Calculated properties

Crystal, Space group, Functional, Remark, Result
CrP₃O₉, "P2₁/c, No. 14", r2SCAN+U, without LO-TO splitting, highest Γ-point phonon frequency 1332 1/cm
MnGeTeO₆, "P312, No. 149", r2SCAN+U, -, vibrational free energy F_vib at T = 50 K 75 meV atom⁻¹; vibrational free energy F_vib at T = 100 K 74 meV atom⁻¹; vibrational free energy F_vib at T = 200 K 67 meV atom⁻¹; vibrational free energy F_vib at T = 298 K 53 meV atom⁻¹; vibrational free energy F_vib at T = 600 K -23 meV atom⁻¹; vibrational free energy F_vib at T = 1000 K -179 meV atom⁻¹